Computed values

1. inverse spinel MgIn₂O₄ [Imma, orthorhombic], copper substitutional on magnesium (Cu_Mg), site fraction 1/4: DFT-PBEsol (remark: doubtful) calculated widest band gap in the vicinity of the Fermi level 0.276 eV
2. tetragonal Cs₃Ag₂Cl₃I₂ [I4/mmm, tetragonal]: PET-OMat-S (machine-learned potential) E_f -1.35 eV per atom
3. tetragonal Mn₃Si₄ (manganese silicide) [I4/mmm, tetragonal], (001) surface plane, 9.2-Å-thick slab: r²SCAN+rVV10 (remark: doubtful: it includes the strain energy of another functional's geometry) E_surf 2.68 J/m^2
4. orthorhombic intermetallic Zr₅In (100) [Cmmm, orthorhombic], 4.4-Å-thick slab: DFT-HSE06 calculated bandgap 0.00 eV
5. cubic Ba₃CaO₄ (barium calcium oxide) [Pm-3m, cubic]: DFT (LDA) arithmetic mean of the Voigt and Reuss shear moduli 47.06 GPa, modulus of elasticity (Hill average) 120.4 GPa, single-crystal elastic constant C11 170.8 GPa, single-crystal elastic constant C12 50.79 GPa, single-crystal elastic constant C44 39.98 GPa, polycrystalline Poisson's ratio ν (Hill average) 0.279
6. HfPdGe [P63mc]: rev-vdW-DF2 electronic DOS in a window of about ±0.4 eV centered on the Fermi energy 0.258 states/eV per atom
7. tetragonal Mn₇PdN₂ (manganese palladium nitride) [P4/mmm, tetragonal]: PBEsol+DMFT largest paramagnetic-state d-shell local moment at long times 3.911 μ_B, maximum equal-time d-shell moment 3.993 μ_B
8. trigonal intermetallic AgCu₃Al₆ [P3m1, trigonal], silicon substitutional on aluminum (Si_Al) (site 2 of 6), site fraction 1/18: PET-OMat-S (machine-learned potential) energy of substitution 0.84 eV
9. monoclinic In₃Al₅N₈ (indium aluminum nitride) [Cm, monoclinic], neutral nitrogen-site vacancy (V_N) (site 5 of 8), 48-atom supercell: r²SCAN+D3(BJ) calculated widest band gap in the vicinity of the Fermi level 2.261 eV, calculated electronic gap between occupied and empty levels 0.000 eV
10. YScCu2O4 [P-3m1]: DFT-PBEsol calculated bandgap 2.46 eV
11. La3CoC4 [P-1]: MACE-MPA-0 (machine-learned potential) mean atomic volume 17.0 A^3/atom
12. orthorhombic Eu₂Se₃S [Imm2, orthorhombic]: DFT-PBEsol average nearest-neighbor distance for sulfur atoms 2.239 angstrom
13. rhombohedral intermetallic Ta₂Fe₃Co [R-3m, rhombohedral], neutral tantalum on the iron site (Ta_Fe), 24-atom supercell: DFT-r2SCAN electronic DOS in a window of about ±0.4 eV centered on the Fermi energy 1.029 states/eV per atom, spin polarisation near the Fermi level 4.70 %, total spin moment per cell 30.91 μ_B, largest single-site spin moment (m_max) 2.473 μ_B
14. TiAgCuAl [P4mm], (110) surface, 4.0 Å film: DFT-r2SCAN E_surf 1.59 J/m^2
15. trigonal intermetallic Y₂ZrZn₃ [P-3m1, trigonal], neutral zirconium on the zinc site (Zr_Zn) (8-fold site), 36-atom supercell: DFT-PBEsol electronic DOS in a window of about ±0.4 eV centered on the Fermi energy 0.905 states/eV per atom
16. orthorhombic intermetallic ScIrGa₂ (110) [Cmcm, orthorhombic], 7.7-Å-thick slab: PET-MAD-S 1.6 (machine-learned potential) E_surf 1.95 J/m^2
17. KTlS [P21/m], (100) surface, 22.2 Å film: DFT-r2SCAN calculated bandgap 1.87 eV
18. hexagonal Ba₃AlN₃ (barium aluminum nitride) [P6₃/m, hexagonal], (11-20) surface plane, 8.0-Å-thick slab: PBEsol+D3(BJ) (remark: doubtful: it includes the strain energy of another functional's geometry) E_surf 1.31 J/m^2
19. hexagonal BiTeCl [P6₃mc, hexagonal], 2D sheet, 3-layer stack: r²SCAN+D3(BJ) harmonic average of the effective mass of holes over crystal directions 1.546 m0
20. hexagonal intermetallic Y₃Cu₂In₃ (10-10) [P-62m, hexagonal], 6.5-Å-thick slab: DFT-r2SCAN E_vac − E_F 3.34 eV
21. tetragonal GdCu₂Si₂ (gadolinium copper silicide) [I4/mmm, tetragonal], (100) surface plane, 4.0-Å-thick slab: TM E_vac − E_F 4.04 eV
22. tetragonal intermetallic IrNi₄Zn₅ (110) [P4/mmm, tetragonal], 6.2-Å-thick slab: DFT (LDA) E_vac − E_F 4.98 eV
23. monoclinic Cd₅Hg₃Se₄Te₄ [Pm, monoclinic], gallium substitutional on mercury (Ga_Hg) (site 1 of 3), site fraction 1/6: GAM (remark: doubtful: it includes the strain energy of another functional's geometry) energy of substitution -0.46 eV
24. tetragonal Zr₄CN (110) [I4₁md, tetragonal], 10.8-Å-thick slab: optB88-vdW electronic DOS in a window of about ±0.2 eV centered on the Fermi energy 0.742 states/eV per atom
25. tetragonal intermetallic Zr₂Nb₂Pd (101) [I4/mmm, tetragonal], 9.8-Å-thick slab: BEEF-vdW E_vac − E_F 3.47 eV
26. YNb2Pd9 [P4/mmm], neutral Nb-on-Pd antisite (site 3 of 4), 24-atom cell: DFT-r2SCAN electronic DOS in a window of about ±0.4 eV centered on the Fermi energy 0.477 states/eV per atom
27. hexagonal intermetallic TaCu₂ [P6/mmm, hexagonal]: DFT-PBEsol single-crystal elastic constant C13 106.8 GPa, single-crystal elastic constant C33 391.4 GPa, single-crystal elastic constant C44 57.89 GPa, polycrystalline Poisson's ratio ν (Hill average) 0.301, longitudinal sound speed in the polycrystalline material 4.974 km/s, isotropic aggregate V_S 2.654 km/s
28. CsK2AsO4 [I-42m], (100) surface, 6.4 Å film: DFT-r2SCAN conduction band minimum below the vacuum level 0.62 eV
29. triclinic intermetallic PtCu₅Ni [P1, triclinic]: DFT-PBEsol calculated bandgap 0.00 eV
30. BaSi7P10 [P1], Se substituting for P (site 4 of 10), 10% Se: DFT-PBEsol calculated widest band gap in the vicinity of the Fermi level 0.428 eV, calculated electronic gap between occupied and empty levels 0.000 eV
31. Y₂PtAs₂ (yttrium platinum arsenide), film with its surfaces parallel to the (11-20) planes, film thickness ~8 Å, plane indexed on the ordered lattice, Pd replacing the outermost Pt atoms: HISS ionization energy 3.97 eV
32. V2AuS4 [Imm2]: r²SCAN+SOC (remark: doubtful: it includes the strain energy of another functional's geometry) E_f -0.90 eV per atom